Calculated properties

## SrCoO2Br (space group Cmcm), Te dopant on a Br site (TeBr), 1-in-6 replacement
HSE06 results
remark: doubtful: it includes the strain energy of another functional's geometry
substitution energy E_sub: 3.4 eV

## LaAuGa2Al4 (space group P4/mmm), Cd dopant on a Ga site (CdGa), 1-in-8 replacement
MS0 results
remark: doubtful: it includes the strain energy of another functional's geometry
substitution energy E_sub: 0.5 eV

## Y3GeTe2 (space group C2/m), Lu substituting for Y (site 2 of 2), 1 in 18
HSE06 results
remark: doubtful: it includes the strain energy of another functional's geometry
substitution energy E_sub: 0.4 eV

## elpasolite Rb2NaAlF6 (space group Fm-3m), Pb dopant on an Al site (PbAl), 1-in-4 replacement
PBEsol results
remark: doubtful: two programs disagree under PBEsol
substitution energy E_sub: 7.5 eV

## TiTaWMo (space group F-43m), Mn dopant on a Mo site (MnMo), 1-in-8 replacement
MACE-MPA-0 (machine-learned potential) results
substitution energy E_sub: -0.2 eV

## CoAu2CuSn4 (space group P2/m), Cd dopant on a Cu site (CdCu), 1-in-4 replacement
GAM results
remark: doubtful: it includes the strain energy of another functional's geometry
substitution energy E_sub: 0.8 eV

## Pt5InBi (space group P4/mmm), Cd dopant on a Bi site (CdBi), 1-in-4 replacement
r2SCAN results
substitution energy E_sub: 0.1 eV

## MgLa2NbO6 (space group R-3), Cl dopant on an O site (ClO), 1-in-18 replacement
SevenNet-0 (machine-learned potential) results
substitution energy E_sub: 3.3 eV

## fluorite-type PtSn2, Pb dopant on a Sn site (PbSn), 1-in-16 replacement
r2SCAN results
substitution energy E_sub: 0.3 eV

## palladium(II) sulfate (space group C2/c), H dopant on an O site (HO) (site 2 of 2), 1-in-32 replacement
MACE-MPA-0 (machine-learned potential) results
substitution energy E_sub: 2.3 eV

## InGaAlSb3 (space group P2), Tl substituting for In, 1 in 4
PET-OMat-S (machine-learned potential) results
substitution energy E_sub: 0.5 eV

## MoP2 (space group Cmc21), Sb substituting for Mo, 1 in 12
PET-MAD-S 1.6 (machine-learned potential) results
substitution energy E_sub: 4.3 eV

## Y2Se2Te (space group Immm), I dopant on a Te site (ITe), 1-in-7 replacement
r2SCAN+D3(BJ)-ATM results
substitution energy E_sub: 0.3 eV

## L12 Pt3In (space group Pm-3m), Fe substituting for Pt, 1 in 24
PBEsol results
substitution energy E_sub: 0.4 eV

## Sr2Rh5Zn5 (space group Pmmm), Na dopant on a Sr site (NaSr) (next to 12 Rh and 6 Zn), 1-in-4 replacement
r2SCAN results
substitution energy E_sub: 1.8 eV

## Pb8S6SeTe (space group P2/m), Li dopant on a Pb site (LiPb) (site 3 of 4), 1-in-16 replacement
PBEsol results
substitution energy E_sub: -0.5 eV